Calculated properties

amorphous SiO2 with 4.1 Si-CH3 groups/nm², surface Si atom (bonded to 4 O; 2.2 Å below the adsorbate-free surface's top heavy atom) beside reacted RuO4 (turned into CH3O4Ru (with CH3 from the slab, on Si)), coverage 0.69 per nm² by PBEsol ΔSCF on r2SCAN+rVV10 geometries (remark: its lab check passed, but had no case like this; one small patch, and a learned potential made the glass; other products may be lower) -> binding energy Eb of the silicon 2p3/2 level with respect to the vacuum level of the surface without adsorbates (calibrated to one measured line) 107.79 eV, Si 2p3/2 core-level shift with respect to the substrate line -0.04 eV
h-BN, V_B-O_N associate, at the measured lattice, charge -2 by DFT (r2SCAN) (remark: such values missed their lab check) -> average change in nitrogen 1s binding energy from its perfect-crystal value for 2 atoms 2.3 Å from the defect center (initial-state approximation) -2.96 eV, initial-state N 1s core-level shift ΔEB with respect to the perfect crystal for the atom at 2.5 Å from the defect centre -1.30 eV, initial-state N 1s core-level shift ΔEB with respect to the perfect crystal for the atom at 2.6 Å from the defect centre -1.28 eV, initial-state N 1s core-level shift ΔEB with respect to the perfect crystal for the atom at 3.0 Å from the defect centre -2.11 eV, N 1s binding energy shift from the defect-free crystal in the initial-state approximation, for one atom 3.1 Å from the defect centre (lower value of 2 site types at this distance) -2.11 eV, initial-state N 1s core-level binding energy shift relative to the pristine crystal, averaged over 2 atoms at 3.1 Å from the defect center (higher value of 2 inequivalent site types at that distance) -1.17 eV